Relaxed structures from a DFT study of Zr on C's site in C (Fd-3m)

They can include metastable forms and reference structures, such as a clean host or a free molecule. Learned potentials proposed many of the starting structures, and made any amorphous part.

A periodic cell (C255Zr, charge +1, net moment 1 μB), relaxed in HSE06:
256
Lattice="-7.0907 7.0907 7.0907 7.0907 -7.0907 7.0907 7.0907 7.0907 -7.0907" pbc="T T T"
C 6.153 6.212 -6.133
C 7.084 5.316 -5.301
C 5.272 7.089 -5.27
C 6.204 4.431 -4.424
C 4.407 6.207 -4.406
C 3.557 3.564 -3.553
C 7.096 3.546 -3.543
C 5.316 5.323 -3.538
C 3.531 7.091 -3.531
C 2.683 2.692 -2.669
C 6.216 2.667 -2.66
C 4.44 4.443 -2.657
C 7.98 4.433 -2.658
C 2.652 6.206 -2.652
C 6.204 6.207 -2.655
C 4.426 7.978 -2.652
C 3.615 1.84 -1.777
C 7.096 1.774 -1.774
C 10.635 1.772 -1.769
C 8.865 3.545 -1.773
C 1.781 3.558 -1.776
C 5.339 3.566 -1.773
C 3.546 5.323 -1.771
C 7.095 5.322 -1.772
C 1.769 7.089 -1.77
C 5.317 7.092 -1.77
C 3.545 8.861 -1.769
C 6.212 0.889 -0.889
C 9.747 0.886 -0.886
C 2.749 0.967 -0.889
C 0.896 2.674 -0.88
C 4.469 2.695 -0.887
C 7.98 2.659 -0.888
C 2.662 4.439 -0.887
C 6.215 4.441 -0.888
C 4.432 6.207 -0.886
C 2.657 7.976 -0.885
C 3.566 0.009 0.001
C 10.627 0.001 0.005
C 1.779 1.792 0.005
C 5.329 1.778 -0.004
C 8.863 1.772 -0.001
C 7.094 3.546 -0.004
C -0.001 3.554 0.005
C 3.551 3.555 -0.003
C 1.77 5.321 -0.003
C 5.319 5.321 -0.003
C 0.002 7.088 -0.003
C 3.544 7.091 0
C 1.772 8.858 0.001
C -0.158 0.157 0.263
C 2.672 -0.886 0.901
C 9.745 -0.887 0.887
C 4.441 0.889 0.888
C 7.977 0.879 0.88
C 11.505 0.889 0.901
C -0.889 2.676 0.901
C 2.663 2.668 0.891
C 6.208 2.654 0.879
C 9.747 2.66 0.886
C 0.886 4.436 0.887
C 4.429 4.434 0.88
C 7.978 4.429 0.881
C -0.88 6.204 0.88
C 2.653 6.205 0.88
C 6.204 6.204 0.882
C 0.887 7.975 0.885
C 4.432 7.977 0.886
C 2.659 9.746 0.887
C 0.885 11.509 0.901
C 0.878 0.937 0.958
C 3.56 -1.768 1.786
C 7.091 -1.773 1.772
C 10.629 -1.769 1.777
C 1.774 0.006 1.79
C 5.322 -0.004 1.772
C 8.86 -0.002 1.772
C 0.001 1.818 1.821
C 3.544 1.77 1.772
C 7.09 1.757 1.758
C 10.627 1.776 1.779
C 5.31 3.534 1.757
C 8.86 3.542 1.769
C -1.777 3.554 1.779
C 1.769 3.552 1.777
C 0.001 5.321 1.772
C 3.532 5.317 1.76
C 7.087 5.311 1.761
C -1.757 7.091 1.758
C 1.772 7.09 1.771
C 5.315 7.087 1.768
C 0.004 8.859 1.772
C 3.546 8.861 1.774
C -1.77 10.637 1.772
C 1.767 10.621 1.786
C 7.975 2.631 2.634
C 6.192 4.411 2.631
C -2.632 6.206 2.634
C 4.407 6.2 2.636
C 2.659 -2.66 2.661
C 6.205 -2.659 2.659
C 9.749 -2.652 2.655
C 0.885 -0.885 2.667
C 4.439 -0.889 2.666
C 7.975 -0.888 2.658
C -0.896 0.896 2.681
C 2.659 0.886 2.667
C 6.203 0.876 2.653
C 9.744 0.884 2.663
C -2.663 2.662 2.664
C 0.883 2.683 2.685
C 4.426 2.651 2.654
C -0.884 4.437 2.663
C 2.651 4.432 2.655
C 0.887 6.206 2.658
C -0.877 7.978 2.653
C 2.658 7.976 2.659
C 0.889 9.742 2.666
C -2.652 9.755 2.654
C 3.547 -3.547 3.547
C 7.094 -3.541 3.543
C 1.773 -1.774 3.548
C 5.322 -1.774 3.549
C 8.862 -1.77 3.545
C 3.544 -0.006 3.548
C 7.089 -0.005 3.544
C 5.307 1.753 3.537
C 8.859 1.764 3.542
C -3.547 3.547 3.55
C 3.526 3.533 3.538
C 7.075 3.487 3.493
C -1.765 5.322 3.542
C 1.769 5.319 3.545
C 5.263 5.29 3.492
C -3.488 7.105 3.493
C 0.004 7.092 3.544
C 3.541 7.086 3.543
C -1.753 8.874 3.537
C 1.774 8.859 3.549
C -0.004 0.003 3.554
C -1.779 1.778 3.558
C 1.767 1.774 3.553
C -0.001 3.559 3.56
C 6.208 -4.432 4.432
C 4.433 -2.661 4.432
C 7.978 -2.655 4.431
C 2.658 -0.89 4.433
C 6.205 -0.89 4.432
C 0.883 0.886 4.436
C 4.424 0.874 4.431
C 7.974 0.88 4.43
C 6.184 2.624 4.42
C -0.888 2.664 4.439
C 2.648 2.651 4.434
C 9.748 2.652 4.431
C -2.653 4.433 4.431
C 0.884 4.438 4.438
C 4.398 4.407 4.422
C 7.955 4.356 4.387
C 6.13 6.145 4.372
C -4.357 6.226 4.387
C -0.88 6.207 4.43
C 2.654 6.203 4.431
C -2.625 7.996 4.42
C 0.889 7.976 4.432
C 4.431 7.973 4.432
C 2.66 9.748 4.432
C 6.808 4.98 5.089
C -4.982 7.371 5.091
C 7.111 -5.3 5.328
C 5.318 -3.545 5.321
C 3.545 -1.775 5.318
C 7.09 -1.772 5.318
C 1.768 -0.005 5.319
C 5.316 -0.006 5.317
C -0.002 1.773 5.321
C 3.525 1.751 5.317
C 7.085 1.759 5.314
C -1.77 3.546 5.322
C 1.767 3.544 5.319
C 5.25 3.475 5.314
C 8.859 3.527 5.318
C -3.527 5.322 5.318
C 0.001 5.321 5.321
C 3.532 5.31 5.315
C -1.76 7.096 5.314
C 1.771 7.09 5.318
C 5.3 7.07 5.328
Zr 7.786 6.394 5.873
C 4.419 -4.42 6.209
C 2.657 -2.657 6.204
C 6.204 -2.657 6.205
C 0.886 -0.887 6.204
C 4.431 -0.89 6.203
C 7.976 -0.887 6.203
C -0.886 0.885 6.206
C 2.649 0.875 6.203
C 6.202 0.878 6.202
C 4.395 2.622 6.203
C 7.971 2.647 6.204
C -2.652 2.652 6.207
C 0.883 2.658 6.205
C 6.124 4.341 6.202
C -4.419 4.418 6.212
C -0.885 4.433 6.205
C 2.651 4.428 6.204
C -2.647 6.21 6.204
C 0.886 6.205 6.203
C 4.416 6.194 6.211
C 6.172 -6.172 6.251
C 5.289 -5.289 7.106
C 3.538 -3.539 7.092
C 1.772 -1.773 7.088
C 5.318 -1.772 7.09
C 0 -0.001 7.089
C 3.545 -0.004 7.087
C -1.769 1.769 7.091
C 1.77 1.771 7.088
C 5.313 1.761 7.087
C -3.531 3.531 7.087
C -0.001 3.546 7.09
C 3.535 3.539 7.088
C 7.081 3.525 7.091
C -1.768 5.318 7.092
C 1.769 5.32 7.088
C 5.298 5.312 7.096
C 0.002 7.088 7.087
C -5.242 5.242 7.175
C 4.43 -2.657 7.977
C 2.661 -0.888 7.972
C 0.886 0.886 7.973
C 4.436 0.882 7.969
C 6.201 2.649 7.978
C -0.887 2.658 7.976
C 2.656 2.661 7.971
C -2.656 4.431 7.978
C 0.885 4.437 7.971
C 4.422 4.427 7.981
C -0.885 6.203 7.976
C 3.556 1.78 8.848
C 3.548 -1.77 8.859
C 1.779 0.003 8.852
C 0.003 1.775 8.859
C -1.771 3.544 8.865
C 1.773 3.559 8.85
C 0.891 -0.891 9.734
C -0.886 0.886 9.749
C 2.679 0.898 9.722
C 0.89 2.683 9.726
C 2.66 -2.661 9.75
C -2.658 2.657 9.751
C 1.767 -1.768 10.628
C 0.014 -0.014 10.615
C -1.769 1.768 10.64
C 1.8 1.826 10.583
C 0.945 0.96 11.463

A periodic cell (C255Zr), relaxed in HSE06:
256
Lattice="-7.0907 7.0907 7.0907 7.0907 -7.0907 7.0907 7.0907 7.0907 -7.0907" pbc="T T T"
C 6.14 6.223 -6.118
C 7.082 5.321 -5.301
C 5.26 7.091 -5.255
C 6.203 4.433 -4.424
C 4.4 6.208 -4.397
C 3.555 3.559 -3.55
C 7.095 3.546 -3.543
C 5.314 5.323 -3.536
C 3.527 7.09 -3.526
C 2.681 2.684 -2.666
C 6.215 2.666 -2.66
C 9.75 2.658 -2.659
C 4.438 4.44 -2.656
C 7.979 4.433 -2.658
C 6.203 6.207 -2.653
C 2.65 6.205 -2.649
C 4.425 7.978 -2.648
C 3.608 1.83 -1.773
C 7.096 1.774 -1.774
C 10.634 1.774 -1.769
C 8.864 3.546 -1.773
C 1.78 3.555 -1.774
C 5.337 3.563 -1.772
C 3.545 5.322 -1.769
C 7.094 5.322 -1.771
C 1.768 7.089 -1.769
C 5.316 7.092 -1.767
C 3.544 8.861 -1.768
C 9.747 0.886 -0.885
C 2.745 0.95 -0.905
C 0.894 2.672 -0.878
C 4.466 2.69 -0.89
C 7.979 2.659 -0.888
C 2.661 4.437 -0.885
C 6.214 4.44 -0.887
C 4.431 6.206 -0.884
C 2.657 7.976 -0.884
C 3.562 0.009 -0.003
C 10.626 0.001 0.008
C 1.775 1.784 0.002
C 5.327 1.777 -0.005
C 8.862 1.771 -0.002
C 7.094 3.545 -0.004
C -0.002 3.555 0.008
C 3.551 3.552 -0.002
C 1.771 5.32 -0.001
C 5.319 5.32 -0.001
C 0.003 7.089 -0.004
C 3.544 7.091 0.001
C 1.772 8.86 0
C -0.21 0.21 0.315
C 2.666 -0.886 0.894
C 9.744 -0.887 0.889
C 4.439 0.887 0.885
C 7.976 0.876 0.878
C 11.497 0.893 0.908
C -0.894 2.684 0.908
C 2.661 2.663 0.889
C 6.207 2.652 0.878
C 9.744 2.661 0.886
C 0.887 4.437 0.889
C 4.429 4.432 0.881
C 7.978 4.429 0.881
C -0.877 6.205 0.878
C 2.654 6.205 0.882
C 6.204 6.203 0.884
C 0.888 7.976 0.885
C 4.432 7.977 0.887
C 2.658 9.749 0.886
C 0.886 11.515 0.894
C 0.867 0.95 0.973
C 3.556 -1.765 1.783
C 10.629 -1.77 1.778
C 1.769 0.009 1.79
C 5.32 -0.004 1.772
C 8.859 -0.003 1.773
C -0.001 1.83 1.835
C 3.544 1.769 1.772
C 7.091 1.753 1.755
C 10.622 1.778 1.783
C 5.313 3.535 1.759
C 8.861 3.54 1.766
C -1.778 3.559 1.783
C 1.77 3.552 1.778
C 0.003 5.322 1.773
C 3.534 5.318 1.762
C 7.089 5.31 1.763
C -1.753 7.09 1.755
C 1.773 7.091 1.772
C 5.317 7.087 1.771
C 0.004 8.861 1.772
C 3.546 8.862 1.774
C -1.77 10.637 1.772
C 1.765 10.625 1.783
C 7.973 2.624 2.628
C 6.197 4.41 2.634
C -2.625 6.208 2.628
C 4.412 6.197 2.639
C 2.658 -2.659 2.66
C 6.204 -2.66 2.66
C 9.749 -2.654 2.657
C 0.883 -0.883 2.668
C 4.437 -0.889 2.665
C 7.975 -0.889 2.659
C -0.901 0.9 2.69
C 2.658 0.887 2.667
C 6.203 0.875 2.652
C 9.741 0.883 2.666
C -2.664 2.664 2.667
C 0.883 2.69 2.694
C 4.427 2.651 2.654
C -0.883 4.44 2.666
C 2.654 4.432 2.657
C 0.888 6.206 2.659
C -0.876 7.978 2.652
C 2.66 7.977 2.66
C 0.889 9.744 2.665
C -2.652 9.754 2.654
C 3.546 -3.547 3.546
C 7.094 -3.544 3.544
C 1.772 -1.773 3.548
C 5.321 -1.774 3.549
C 8.861 -1.772 3.547
C 3.544 -0.004 3.548
C 7.089 -0.005 3.544
C 5.31 1.755 3.538
C 8.858 1.763 3.541
C -3.547 3.546 3.549
C 3.531 3.535 3.54
C 7.09 3.483 3.488
C -1.763 5.323 3.541
C 1.771 5.32 3.547
C 5.274 5.294 3.502
C -3.483 7.091 3.488
C 0.005 7.092 3.544
C 3.543 7.087 3.544
C -1.755 8.871 3.538
C 1.773 8.86 3.549
C -0.005 0.005 3.557
C -1.781 1.78 3.563
C 1.768 1.777 3.555
C 0 3.563 3.565
C 6.208 -4.434 4.436
C 4.432 -2.66 4.432
C 7.978 -2.657 4.432
C 2.657 -0.889 4.433
C 6.205 -0.89 4.432
C 0.883 0.887 4.438
C 4.425 0.875 4.431
C 7.974 0.88 4.431
C 6.19 2.628 4.418
C -0.888 2.666 4.443
C 2.65 2.652 4.435
C 9.748 2.651 4.431
C 7.958 4.346 4.368
C -2.652 4.433 4.431
C 0.885 4.44 4.442
C 4.406 4.41 4.425
C 6.147 6.135 4.375
C -4.346 6.223 4.368
C -0.88 6.207 4.431
C 2.656 6.203 4.432
C -2.628 7.991 4.418
C 0.889 7.976 4.432
C 4.434 7.973 4.436
C 6.88 5.003 5.108
C -5.003 7.301 5.108
C 7.108 -5.303 5.336
C 5.317 -3.544 5.322
C 3.544 -1.774 5.318
C 7.091 -1.773 5.318
C 1.768 -0.004 5.32
C 5.316 -0.005 5.317
C -0.002 1.774 5.323
C 3.527 1.753 5.319
C 7.085 1.761 5.313
C -1.77 3.546 5.322
C 1.769 3.545 5.321
C 5.26 3.483 5.318
C 8.86 3.528 5.309
C -3.529 5.321 5.309
C 0.002 5.322 5.322
C 3.535 5.31 5.317
C -1.762 7.096 5.313
C 1.772 7.09 5.318
C 5.302 7.073 5.336
C 4.412 -4.412 6.211
C 2.654 -2.655 6.204
C 6.204 -2.657 6.205
C 0.885 -0.886 6.205
C 4.431 -0.889 6.202
C 7.976 -0.887 6.204
C -0.886 0.886 6.208
C 2.65 0.876 6.203
C 6.203 0.88 6.201
C 4.4 2.624 6.201
C 7.973 2.65 6.201
C -2.653 2.653 6.207
C 0.884 2.659 6.207
C 6.14 4.345 6.185
C -4.425 4.424 6.204
C -0.886 4.433 6.207
C 2.654 4.429 6.205
C -2.65 6.208 6.201
C 0.886 6.205 6.204
C 4.419 6.196 6.213
C -0.88 7.978 6.201
C 6.147 -6.147 6.273
C 5.274 -5.275 7.114
C 3.534 -3.535 7.091
C 1.771 -1.771 7.088
C 5.319 -1.772 7.089
C 0 0 7.091
C 3.545 -0.003 7.087
C -1.77 1.769 7.092
C 1.771 1.771 7.09
C 5.314 1.763 7.086
C -3.535 3.535 7.083
C 0 3.546 7.092
C 3.538 3.54 7.088
C 7.082 3.528 7.088
C -1.77 5.318 7.091
C 1.77 5.319 7.089
C 5.306 5.316 7.093
C 0.002 7.087 7.087
C -5.248 5.248 7.161
C 4.429 -2.654 7.976
C 2.661 -0.887 7.972
C 0.887 0.886 7.975
C 4.438 0.883 7.969
C -0.886 2.658 7.978
C 2.658 2.661 7.972
C 6.203 2.651 7.976
C -2.658 4.432 7.977
C 0.886 4.436 7.973
C 4.427 4.429 7.98
C -0.886 6.202 7.975
C 3.555 1.778 8.85
C 3.551 -1.77 8.857
C 1.78 0.001 8.854
C 0.004 1.774 8.862
C -1.772 3.544 8.865
C 1.773 3.556 8.853
C 0 5.317 8.863
C 2.661 -2.662 9.745
C 0.894 -0.895 9.737
C 2.681 0.893 9.724
C 0.893 2.678 9.73
C -0.883 0.882 9.752
C -2.657 2.657 9.752
C 1.775 -1.775 10.625
C 0.017 -0.018 10.621
C -1.767 1.767 10.642
C 1.796 1.816 10.593
C 0.955 0.943 11.465
Zr 0.623 -0.624 13.032

A periodic cell (C255Zr, charge -1, net moment 1 μB), relaxed in HSE06:
256
Lattice="-7.0907 7.0907 7.0907 7.0907 -7.0907 7.0907 7.0907 7.0907 -7.0907" pbc="T T T"
C 6.15 6.237 -6.141
C 7.093 5.321 -5.299
C 5.27 7.092 -5.264
C 6.205 4.433 -4.425
C 4.404 6.21 -4.402
C 3.55 3.556 -3.551
C 7.093 3.542 -3.537
C 5.314 5.321 -3.537
C 3.529 7.091 -3.529
C 6.209 2.662 -2.657
C 9.75 2.652 -2.651
C 4.434 4.437 -2.657
C 7.978 4.43 -2.653
C 2.65 6.206 -2.651
C 6.202 6.206 -2.653
C 4.424 7.978 -2.651
C 3.585 1.812 -1.773
C 7.092 1.771 -1.771
C 10.633 1.772 -1.769
C 8.863 3.544 -1.769
C 5.329 3.557 -1.772
C 3.543 5.32 -1.771
C 7.092 5.32 -1.77
C 1.769 7.09 -1.769
C 5.316 7.091 -1.769
C 3.545 8.861 -1.769
C 2.701 0.929 -0.916
C 9.748 0.885 -0.885
C 0.886 2.662 -0.886
C 4.452 2.68 -0.891
C 7.977 2.657 -0.886
C 2.657 4.433 -0.888
C 6.209 4.437 -0.888
C 0.886 6.204 -0.886
C 4.429 6.204 -0.886
C 2.657 7.976 -0.885
C 0.886 9.747 -0.886
C 10.631 0.002 0.004
C 1.763 1.776 -0.003
C 5.32 1.772 -0.004
C 8.861 1.771 -0.001
C -0.003 3.55 0.003
C 3.545 3.548 -0.004
C 7.09 3.544 -0.003
C 1.769 5.319 -0.003
C 5.316 5.318 -0.003
C 0.003 7.09 -0.003
C 3.543 7.089 -0.001
C 1.774 8.859 0.003
C 0.008 10.632 -0.003
C -0.223 0.222 0.239
C 6.206 -0.888 0.887
C 9.747 -0.885 0.887
C 0.853 0.939 0.95
C 4.431 0.882 0.886
C 7.975 0.878 0.879
C 11.503 0.895 0.899
C -0.896 2.678 0.899
C 2.655 2.659 0.885
C 6.203 2.652 0.878
C 9.744 2.662 0.885
C 0.884 4.434 0.887
C 4.424 4.431 0.878
C 7.975 4.43 0.881
C -0.879 6.206 0.879
C 2.65 6.203 0.879
C 6.202 6.203 0.881
C 0.887 7.975 0.887
C 4.434 7.972 0.885
C 2.667 9.731 0.899
C -0.883 9.75 0.885
C 0.918 11.469 0.95
C 2.712 -0.919 0.95
C 3.592 -1.774 1.827
C 7.092 -1.771 1.772
C 10.631 -1.768 1.776
C 1.769 -0.003 1.792
C 5.322 -0.004 1.776
C 8.861 -0.001 1.772
C -0.002 1.82 1.826
C 3.54 1.768 1.77
C 7.09 1.757 1.757
C 10.625 1.778 1.779
C 1.768 3.55 1.776
C 5.31 3.538 1.759
C 8.86 3.542 1.765
C -1.778 3.556 1.779
C 0.001 5.32 1.772
C 3.529 5.318 1.757
C 7.086 5.314 1.761
C -1.757 7.091 1.757
C 1.771 7.089 1.772
C 5.314 7.088 1.765
C 0.004 8.859 1.776
C 3.55 8.853 1.779
C -1.769 10.641 1.77
C 1.773 10.589 1.826
C 7.971 2.632 2.63
C 6.192 4.42 2.633
C 4.404 6.199 2.63
C 2.67 -2.671 2.685
C 6.21 -2.659 2.664
C 9.749 -2.652 2.654
C 0.886 -0.886 2.674
C 4.458 -0.891 2.688
C 7.976 -0.886 2.659
C -0.899 0.898 2.685
C 2.657 0.885 2.666
C 6.204 0.88 2.654
C 9.743 0.886 2.664
C -2.665 2.664 2.665
C 0.881 2.686 2.688
C 4.426 2.654 2.654
C -0.887 4.438 2.664
C 2.652 4.432 2.654
C 0.886 6.204 2.659
C -0.88 7.977 2.654
C 2.658 7.971 2.664
C 0.891 9.723 2.688
C -2.654 9.755 2.654
C 7.095 -3.541 3.542
C 8.862 -1.771 3.546
C 7.091 -0.002 3.546
C 5.312 1.762 3.54
C 8.858 1.769 3.542
C 3.534 3.54 3.54
C 7.089 3.498 3.492
C -1.769 5.322 3.542
C 1.77 5.319 3.546
C 5.27 5.317 3.492
C 0.001 7.09 3.546
C 3.541 7.086 3.542
C -1.763 8.869 3.54
C 3.552 -3.552 3.559
C 1.776 -1.776 3.557
C 5.333 -1.773 3.562
C -0.004 0.004 3.557
C 3.549 -0.003 3.554
C -1.78 1.78 3.559
C 1.769 1.777 3.554
C 0 3.561 3.562
C 1.772 8.848 3.562
C 6.208 -4.432 4.433
C 9.758 -4.413 4.419
C 4.438 -2.66 4.44
C 7.978 -2.657 4.432
C 2.66 -0.888 4.437
C 6.212 -0.888 4.44
C 0.884 0.888 4.437
C 4.428 0.881 4.433
C 7.975 0.885 4.432
C 6.195 2.64 4.419
C -0.888 2.666 4.44
C 2.653 2.656 4.433
C 9.745 2.659 4.433
C -2.66 4.436 4.433
C 0.884 4.44 4.44
C 4.412 4.423 4.419
C 7.944 4.379 4.368
C -0.885 6.206 4.432
C 2.657 6.203 4.432
C 6.15 6.172 4.368
C -2.641 7.986 4.419
C 0.887 7.969 4.44
C 4.431 7.973 4.433
C 6.867 5.096 5.08
C 7.099 -5.314 5.321
C 5.318 -3.543 5.322
C 8.865 -3.541 5.315
C 3.546 -1.773 5.321
C 7.094 -1.772 5.321
C 1.77 -0.002 5.321
C 5.319 -0.001 5.32
C -0.001 1.774 5.321
C 3.533 1.761 5.319
C 7.088 1.768 5.315
C -1.771 3.546 5.322
C 1.771 3.547 5.32
C 5.278 3.506 5.317
C 8.854 3.542 5.321
C -3.542 5.327 5.321
C 0 5.322 5.321
C 3.54 5.316 5.315
C -1.769 7.093 5.315
C 1.771 7.087 5.321
C 5.313 7.082 5.321
C 6.161 -6.162 6.234
C 4.41 -4.411 6.209
C 2.654 -2.654 6.206
C 6.205 -2.658 6.206
C 0.886 -0.886 6.204
C 4.433 -0.886 6.204
C -0.882 0.881 6.206
C 2.654 0.881 6.203
C 6.205 0.885 6.203
C -2.639 2.638 6.209
C 4.41 2.638 6.2
C 0.886 2.661 6.204
C -4.39 4.389 6.234
C -0.886 4.433 6.206
C 2.657 4.433 6.203
C 6.161 4.389 6.175
Zr -6.205 6.204 6.204
C -2.656 6.204 6.204
C 0.886 6.204 6.204
C 4.428 6.204 6.204
C -0.886 7.976 6.203
C 5.278 -5.278 7.092
C 3.533 -3.534 7.09
C 1.77 -1.771 7.088
C 5.319 -1.771 7.089
C 0.001 -0.002 7.088
C 3.546 0 7.088
C -1.762 1.761 7.09
C 1.772 1.774 7.088
C 5.318 1.77 7.087
C -3.506 3.506 7.092
C 0.001 3.547 7.089
C 3.542 3.546 7.087
C -1.769 5.316 7.094
C 1.771 5.322 7.088
C 5.313 5.327 7.088
C -3.542 7.082 7.088
C 0 7.087 7.088
C -5.096 5.096 7.329
C 4.428 -2.654 7.975
C 2.66 -0.885 7.972
C 0.887 0.888 7.972
C 4.438 0.888 7.969
C -0.882 2.656 7.976
C 2.66 2.666 7.969
C -2.641 4.423 7.99
C 0.887 4.44 7.969
C 4.431 4.436 7.976
C 3.552 1.78 8.85
C 1.772 3.561 8.847
C 3.549 -1.769 8.855
C 1.776 0.004 8.852
C 0.003 1.777 8.855
C -1.763 3.54 8.869
C 2.657 -2.658 9.743
C 0.886 -0.886 9.735
C 4.458 -0.881 9.721
C -0.886 0.885 9.743
C 2.67 0.898 9.724
C 0.891 2.686 9.721
C -2.654 2.654 9.755
C 3.54 -3.541 10.639
C 1.769 -1.77 10.617
C 0.002 -0.003 10.617
C 3.592 0.001 10.582
C -1.769 1.768 10.639
C 1.773 1.82 10.583
C 2.712 -0.854 11.459
C 0.918 0.939 11.459
C 1.995 0.222 12.17
